First-principles data

| compound | space group | system | theory | remark | result |
|---|---|---|---|---|---|
| the product complex of the gas-phase protolysis HfF4 + HCl → HfClF3 + HF | - | singlet | ωB97M-V//ωB97X-D3(BJ) | not checked against measurements | ΔH(298 K) relative to separated reactants -15.3 kJ/mol |
| (101) surface of α-cristobalite SiO2 with 4.9 Q³ silanols per nm² | - | reaction O-H* + TiI4 → O-TiI3* + HI (first ligand exchange), 1.63 nm² surface cell | r2SCAN+rVV10 | - | newly formed Ti–O bond distance in the final state 1.77 angstrom |
| regular Si-Si bond with added H near the interface of Si4O5N2 on Si(001) | - | distance from interface 1 into the Si: 1.0 Å | DFT-HSE06 | one site in one model; the passivant doesn't stay bonded at the defect | integrated spin density in charge state +1 0.00 μB; shortest bond distance from the H atom, to a neighbouring N, charge state +1 1.034 angstrom; intrinsic atomic orbital charge, H atom, q = +1 0.33 e |
| MgO | Fm-3m | Ce on Mg's site, charge +2, no free-carrier scattering, 1e20 defects/cm³ | PBEsol (partly with r2SCAN force constants) + T-matrix and Boltzmann transport | the same calculation in r2SCAN missed its lab check on dopants that give free carriers; the defect's scattering is probably a little low | lattice thermal conductivity (T = 300 K, boundary mean free path Λb = 20 nm) 15.0 W/(m K); lattice thermal conductivity (T = 300 K, boundary mean free path Λb = 100 nm) 21.8 W/(m K); lattice thermal conductivity (T = 300 K, boundary mean free path Λb = 1000 nm) 27.8 W/(m K) |
| LaF3 surface with (0001) orientation | - | ligand transfer F* + AlCl(CH3)2 → CH3* + AlFCl(CH3), which hands CH3 to a top La atom (originally bonded to 9 F), surface unit cell of 1.33 nm² | ωB97M-V//r2SCAN+rVV10 | not checked against measurements | binding energy of the reactant on the surface before reaction (negative if bound) -1.93 eV; ΔE (separated reactants → separated products) 1.04 eV; ΔE from separated reactants to adsorbed products, prior to desorption 0.24 eV; energy to desorb the gaseous product 0.79 eV |
| surface reaction CH3CH2CH3* → CH3CH2CH2* + H* on the Si-terminated PtSi(011) surface (axes b < a < c) | - | - | harmonic transition-state theory on optB88-vdW//rev-vdW-DF2 | the same calculation in rev-vdW-DF2 missed its lab check on barriers | lg(k_fwd/s⁻¹) at 200 °C -1.3; lg(k_fwd/s⁻¹) at 300 °C 0.9; lg(k_fwd/s⁻¹) at 400 °C 2.5; log10 of the backward rate constant in site⁻¹ s⁻¹ at 300 °C and unit coverages -7.1; common logarithm of the reaction probability per molecule striking the surface from the gas at 300 °C -10.8 |
| wurtzite AlN with 25% Ca and 12.5% Ta on the cation sublattice | - | 0 GPa, one Al30Ca12Ta6N48 quasirandom supercell, spatially uniform +P to −P switching through P6_3/mmc | DFT-r2SCAN | the same calculation in r2SCAN+rVV10 missed its lab check; real films switch at far lower fields | Ec,int from the path's maximum slope, forward direction 19.6 MV/cm; homogeneous-switching coercive field from the path's steepest slope, backward 18.6 MV/cm |
| HfO2:Gd (Pca2₁, 6.25% cation-site substitution, 1.56% of O sites vacant for charge balance) | - | (111)-oriented film, ε = 0% (biaxial), one Hf30Gd2O63 special quasirandom structure, monodomain, x1 along the long cell axis, x3 along P referenced to fluorite | r2SCAN+rVV10 | not checked against measurements | out-of-plane d33,f of a substrate-clamped film -2.08 pm/V |